DFT results

At the harmonic transition-state theory on r2SCAN+rVV10//rev-vdW-DF2 level, the reaction H$_2$O* + Cl* → HCl* + OH* on the Mo(321) surface (remark: the same calculation in rev-vdW-DF2 missed its lab check on barriers) shows a log10(k$_f$/s⁻¹) at 200 °C, per site at unit coverages of 1.6, a log10(k$_f$/s⁻¹) at 300 °C, per site at unit coverages of 3.4, a log10(k$_f$/s⁻¹) at 400 °C, per site at unit coverages of 4.7 and a log10 of the reverse rate constant in s⁻¹ at 300 °C, per site at unit coverages of 12.1.
At the harmonic transition-state theory on rev-vdW-DF2 level, the reaction cyclo[CCCH(O)CHCHCH]* → CCHCHCHCH(C)O* on Ru(10-11) (remark: this method missed its lab check on barriers) shows a lg(k$_{fwd}$/s⁻¹) at 200 °C of 3.0, a lg(k$_{fwd}$/s⁻¹) at 300 °C of 4.8, a lg(k$_{fwd}$/s⁻¹) at 400 °C of 6.1 and a log10 of the reverse rate constant in s⁻¹ at 300 °C of 1.6.
At the harmonic transition-state theory on rev-vdW-DF2 level, CH$_2$CCH(a) → CH$_2$C(a) + CH(a) on the iridium (111) surface (remark: this method missed its lab check on barriers) shows a lg(k$_{fwd}$/s⁻¹) at 200 °C of 4.8, a lg(k$_{fwd}$/s⁻¹) at 300 °C of 6.3, a lg(k$_{fwd}$/s⁻¹) at 400 °C of 7.3 and a log10 of the reverse rate constant in s⁻¹ at 300 °C, per site at unit coverages of 0.3.
According to harmonic transition-state theory on RPBE//rev-vdW-DF2, the reaction Rh(C2H5)(CO)2* → Rh(C2H4)(CO)2* + H* on Rh(111) (remark: further bonds break past the saddle) has a lg(k$_{fwd}$/s⁻¹) at 200 °C of 11.2, a lg(k$_{fwd}$/s⁻¹) at 300 °C of 11.7, a lg(k$_{fwd}$/s⁻¹) at 400 °C of 12.0 and a log10 of the reverse rate constant in s⁻¹ at 300 °C, per site at unit coverages of 7.7.
According to harmonic transition-state theory on r2SCAN+rVV10//rev-vdW-DF2, SiI$_2$CH$_3$(a) → CH$_3$(a) + SiI$_2$(a) on the copper (111) surface (remark: the same calculation in rev-vdW-DF2 missed its lab check on barriers; the barrier may be too low, as DFT didn't follow the whole path) has a lg(k$_{fwd}$/s⁻¹) at 200 °C of -2.5, a lg(k$_{fwd}$/s⁻¹) at 300 °C of 0.2, a lg(k$_{fwd}$/s⁻¹) at 400 °C of 2.0 and a log10 of the reverse rate constant in s⁻¹ at 300 °C, per site at unit coverages of -0.7.